DFT results

* Ga2 Ge1 N4 Zn1(230) in No. 31: r2SCAN+rVV10 surface energy γ 2.0 J m-2
* Mg2 S2 Se1 Zn1(010) in No. 36: r2SCAN surface energy γ 0.5 J m-2